First-principles data

## surface reaction Al(N(CH3)2)2(ads) + Ti(CH3)Cl3(ads) → Al(N(CH3)2)2Cl(ads) + Ti(CH3)Cl2(ads) on Al-terminated Al3Ti(110)
harmonic transition-state theory on RPBE//rev-vdW-DF2 results
log10 k_fwd (s⁻¹ per site, unit coverages) at 200 °C: 3.9
log10 k_fwd (s⁻¹ per site, unit coverages) at 300 °C: 5.4
log10 k_fwd (s⁻¹ per site, unit coverages) at 400 °C: 6.5
log10(k_rev/s⁻¹) at 300 °C, per site at unit coverages: 6.3

## bare m-HfO2(-111) surface, Cl atom (bonded to 2 Hf of the surface) of reacted SiMeCl3 (split into CH3Cl2Si (on Hf and O) and Cl (on Hf)), adsorption density 0.76 nm⁻²
r²SCAN ΔSCF on r²SCAN+rVV10 geometries results
remark: not checked against measurements; other products may be lower
core-level Cl 2p3/2 binding-energy shift (relative to Cl bonded to Si in gaseous SiMeCl3): -2.70 eV
initial-state part of the Cl 2p3/2 shift (relative to Cl bonded to Si in gaseous SiMeCl3): -1.02 eV
final-state (screening) part of the Cl 2p3/2 shift (relative to Cl bonded to Si in gaseous SiMeCl3): -1.68 eV

## Bi substituting for Ni in amorphous Ni50Ta50, averaged over sites
PBEsol on r²SCAN geometries results
remark: not checked against measurements; a learned potential made the glass; some hops end in hardly any well; only 1 site gave a value; sites were chosen for an easy hop of the host's atom
activation barrier for a jump into an adjacent vacant Ni site: 2.56 eV

## Ga vacancy near the HfO2/GaN(0001) interface, 3.5 Å into GaN from interface 1, Ga-face (0001) GaN against HfO2, site bonded to 4 N, E_F at the GaN VBM, μ_Ga from α-Ga
DFT (r2SCAN) results
remark: one site in one model; the defect moves or rebonds away from this site; includes a wider rearrangement of the stack; not checked against measurements
defect formation energy E_f for q = +3: 3.79 eV
defect formation energy E_f for q = +2: 4.55 eV

## corundum (Al2O3), Mo substituting for Al, overall spin moment 1 μB when the defect charge is -2, 0 μB when it is -3
DFT (r2SCAN) results
remark: one charge would lose its carrier to a band; such values missed their lab check
free-to-bound emission linewidth at 0 K (hole capture in charge state -3): 0.71 eV

## ZrCp(NMe2)3 adsorbed on bare wurtzite ZnO(10-10), adsorbed without dissociation, 0.54/nm²
r²SCAN+rVV10 results
remark: partly dissociated, with a bond stretched by over 18%
d_min(Zr_ads-O_surf): 2.16 angstrom
d_min(N_ads-Zn_surf): 1.98 angstrom
largest change in zirconium-nitrogen bond length on adsorption: 0.395 angstrom
largest change in zirconium-carbon bond length on adsorption: -0.076 angstrom
largest change in carbon-nitrogen bond length on adsorption: 0.033 angstrom

## Ti substituting for Pd in amorphous Pd80Si20, averaged over sites
DFT (r2SCAN) results
remark: this method missed its lab check; a learned potential made the glass; sites were chosen for an easy hop of the host's atom
relative activation energy for vacancy hopping vs Pd (barrier difference less binding): 0.15 eV

## Mg-Ge co-doped wurtzite GaN with 8.33% Mg and 8.33% Ge on the cation sites, fully relaxed Ga40Mg4Ge4N48 supercell, one special quasi-random structure
HSE06 on r²SCAN+rVV10 geometries results
remark: this method missed its lab check
theoretical band gap (counting any defect levels): 2.9 eV

## the reaction cyclo[C(CH3)CH(SiI2)CHCHCH]* → cyclo[C(CH3)CH(SiI)CHCHCH]* + I* on Sc/Si-terminated ScSi(010) (axes c < a < b)
harmonic transition-state theory on r²SCAN+rVV10//rev-vdW-DF2 results
remark: the same calculation in rev-vdW-DF2 missed its lab check on barriers; an adsorbate has partly split
log10(k_rev/s⁻¹) at 300 °C, per site at unit coverages: 8.9

## short-circuited TiN(111)/Pca2_1-Hf0.5Zr0.5O2(001)/TiN(111) heterostructure with each electrode terminated by its N plane, 8 cation planes thick, ordered alloy, rock-salt TiN strained to fit the film, abrupt single-domain model, polarization counted from cubic fluorite, with 1 O removed for each outermost cation at its top interface, polarized away from the top interface, planes counted from the interface that the polarization points away from
r²SCAN+rVV10 results
remark: not checked against measurements
g(E_F) for cation layer 1: 0.034 per eV per cation
g(E_F) for cation layer 2: 0.0022 per eV per cation
g(E_F) for cation layer 3: 0.00012 per eV per cation
g(E_F) for cation layer 4: 8.9e-06 per eV per cation
g(E_F) for cation layer 5: 6.6e-06 per eV per cation
g(E_F) for cation layer 6: 6.3e-05 per eV per cation

## amorphous In-Ga-Zn oxide (In:Ga:Zn = 3:1:1), O atom (bonded to 2 In and 2 Zn; to 2 In and 1 Zn without the defect; 2.61 Å from the defect) at an O vacancy (charge 0; the missing O was bonded to 2 In and 2 Zn; nearest metals Zn at 1.5 Å, In at 1.9 Å, In at 2.3 Å, Zn at 2.3 Å and Zn at 3.5 Å)
HSE06 on r²SCAN geometries results
remark: such values missed their lab check; a learned potential made the glass; it may ionize in a larger cell
¹⁷O quadrupole coupling C_Q (eQV_zz/h): 3.48 MHz

## cubic Ag (space group Fm-3m), free-standing (111) slab, 0.71 nm thick,, slab of 3 atomic layers, ordered H adlayer (6.9 atoms/nm²) on the top surface
DFT (r2SCAN) results
remark: the adsorbed layer is unstable against desorbing as molecules
z(H) − z(highest film atom): 0.81 angstrom
shortest H–Ag adsorbate–substrate distance: 1.88 angstrom